Task: estimate the PBEsol ΔSCF on r2SCAN+rVV10 geometries result for a surface Hf atom (bonded to 3 O and 4 F, and to N of the adsorbate; 2.6 Å below the adsorbate-free surface's top heavy atom) beside intact adsorbed SiMe2(NMe2)2 on amorphous HfO2 with 6.7 F atoms/nm² (areal coverage of 0.84 per square nanometer) (remark: its lab check passed, but had no case like this; one small patch, and a learned potential made the glass; the surface is metastable, as it has a lower form; its calibration, in a metal, may not carry over; less sure for a transition metal in a compound).
Answer: Hf 4f7/2 BE (vs. E_vac of the adsorbate-free surface, one-point calibration to experiment) 22.31 eV